{"compound": "AsP7", "space_group": "Cm", "method": "rev-vdW-DF2", "calculated band-gap energy [eV]": 0.00}
{"compound": "Pt3RhCsP2", "space_group": "P4/nmm", "method": "r2SCAN meta-GGA", "volume per atom [A^3/atom]": 20.5}
{"compound": "Ba2Sr3Zn7", "space_group": "P-62m", "method": "r2SCAN meta-GGA", "formation energy [eV/atom]": -0.20}
{"compound": "GaPN2", "space_group": "Cc", "method": "AMSET (r2SCAN's bands fitted to HSE06's, with spin-orbit coupling)", "μh (AMSET, 300 K) [cm² V⁻¹ s⁻¹]": 165, "p-type PF_max (AMSET, 300 K) [μW/(cm K²)]": 7.9, "Seebeck coefficient calculated with AMSET at room temperature and a hole concentration of 10¹⁹ cm⁻³ [μV K⁻¹]": 225, "AMSET-predicted p-type electrical conductivity at a carrier density of 10¹⁹ cm⁻³ and T = 300 K [S/cm]": 117, "ZT_max (p-type, T = 300 K, κph assumed)": 0.20, "AMSET hole mobility along the second-best axis at room temperature [cm² V⁻¹ s⁻¹]": 71}
{"compound": "MnSmNaO4", "space_group": "I4mm", "method": "r2SCAN meta-GGA", "calculated density [g/cm^3]": 6.02, "energy above the lowest-energy combination of other phases [meV/atom]": 10}
{"compound": "tetragonal yttrium oxide chloride", "method": "HSE06 hybrid DFT", "static εr": 17.9}
{"compound": "Ru3Y2Si5", "space_group": "Ibam", "method": "r2SCAN meta-GGA", "net magnetic moment μ [Bohr magnetons per atom]": 0.00}
{"compound": "tetragonal TmAgTe2", "method": "r2SCAN+rVV10", "calculated density [g/cm^3]": 7.76, "energy above the lowest-energy combination of other phases [meV/atom]": 2, "experiment": "density 7.78 g/cm³ (tetragonal, AgGdTe2 type, X-ray)"}
{"compound": "CuAuCl4", "space_group": "C2/c", "method": "r2SCAN+D4", "calculated density [g/cm^3]": 5.25}
{"compound": "RaAgO2", "space_group": "Cmcm", "method": "r2SCAN+rVV10", "volume per atom [A^3/atom]": 19.0}
{"compound": "Bi4Pd5Dy4", "space_group": "P-43m", "method": "r2SCAN meta-GGA", "calculated density [g/cm^3]": 10.98, "energy above the lowest-energy combination of other phases [meV/atom]": 66, "DOS at EF [per eV per atom]": 0.11}
{"compound": "PbFCl-type lanthanum oxide chloride", "method": "r2SCAN, of the electrons alone, at long wavelengths", "birefringence": 0.056, "RI": 2.015}
{"compound": "CoTaTe2", "space_group": "P21/c", "method": "r2SCAN+rVV10", "calculated band-gap energy [eV]": 0.00}
{"compound": "zinc monouranate (ZnUO4)", "space_group": "R-3m", "method": "HSE06 hybrid DFT", "calculated minimum direct band gap [eV]": 3.98}
{"compound": "LiMgIr", "space_group": "P63/mmc", "system": "wavelength: 633, thickness: 10", "method": "PBEsol, from the optical spectrum", "plasma frequency of the Drude term [eV]": 5.39}
{"compound": "In9Ni2Cs", "space_group": "P6/mmm", "method": "r2SCAN meta-GGA", "room-temperature resistivity [uOhm cm]": 24.8}
{"compound": "CuV2S4", "space_group": "Fd-3m", "method": "r2SCAN meta-GGA", "largest atomic magnetic moment [μ_B]": 1.47, "volume magnetization μ0M [T]": 0.29, "absolute value of the spin polarization at EF [%]": 99, "energy by which FM order is favored over the best competing order [meV per magnetic atom]": 13}
{"compound": "InPtPa", "space_group": "F-43m", "method": "r2SCAN meta-GGA", "calculated density [g/cm^3]": 12.25, "energy above the lowest-energy combination of other phases [meV/atom]": 48, "crystal binding energy relative to isolated atoms [eV/atom]": 5.59}
{"compound": "Ba2OTe", "space_group": "P4/nmm", "method": "HSE06 hybrid DFT", "calculated minimum direct band gap [eV]": 2.65, "experiment": "optical gap 3.0 eV (approximate value)"}
{"compound": "Sc2Se3", "space_group": "Immm", "method": "HSE06 hybrid DFT", "calculated minimum direct band gap [eV]": 2.17, "experiment": "Sc2Se3 (Fddd): band gap 2.13 eV"}
{"compound": "RbK3TiS4", "space_group": "R3m", "method": "HSE06 hybrid DFT", "volume per atom [A^3/atom]": 40.4}
{"compound": "LiSnI3", "space_group": "Imm2", "method": "HSE06 hybrid DFT", "calculated minimum direct band gap [eV]": 2.12}
{"compound": "theta-copper dialuminide", "space_group": "I4/mcm", "method": "r2SCAN meta-GGA", "net magnetic moment μ [Bohr magnetons per atom]": 0.00}
{"compound": "Ga4Ba", "space_group": "I4/mmm", "method": "r2SCAN meta-GGA", "phonon contribution to the resistivity at room temperature along the best-conducting axis [uOhm cm]": 17.73, "ρ_max/ρ_min over crystal directions": 2.15, "r2SCAN electron-phonon resistivity at 77 K in the Ziman approximation [uOhm cm]": 3.98, "r2SCAN phonon-limited TCR at room temperature [% per K]": 0.35, "electron transport lifetime τtr at room temperature (Drude model, r2SCAN) [fs]": 10.0, "intraband plasma energy at the r2SCAN level [eV]": 4.76}